First-principles data

## V₂C (divanadium carbide) (P-3m1, #164), neutral vacancy on the C sublattice, C-rich limit
r2SCAN results
defect formation enthalpy ΔHf: 2.94 eV

## A15 Nb3Pt (Pm-3n), neutral Pt vacancy, Pt-rich
r2SCAN results
defect formation enthalpy ΔHf: 4.84 eV

## Ho3Pt2Ga9 (Immm), neutral Pt vacancy, Pt-rich
r2SCAN results
defect formation enthalpy ΔHf: 2.20 eV

## ZnAl₂S₄ (zinc thioaluminate) (Fd-3m, #227), neutral vacancy on the Al sublattice, Al-rich limit
r2SCAN results
defect formation enthalpy ΔHf: 6.84 eV

## ordered NiGe₀.₂₅Si₀.₇₅ (P2₁/m, #11), neutral vacancy on the Ni sublattice, 2e (0.01, 0.25, 0.59), Ni-rich environment
r2SCAN results
defect formation enthalpy ΔHf: 1.80 eV

## Ca6HfO8 (Fm-3m), neutral Hf vacancy, Hf-rich
r2SCAN results
defect formation enthalpy ΔHf: 16.49 eV

## CuZn₂GaTe₄ (I-42m, #121), neutral vacancy on the Te sublattice, Te-rich limit
r2SCAN+rVV10 results
defect formation enthalpy ΔHf: 3.02 eV

## Ba₂GaTaO₆ (Fm-3m, #225), neutral vacancy on the Ta sublattice, Ta-rich limit
r2SCAN results
defect formation enthalpy ΔHf: 15.78 eV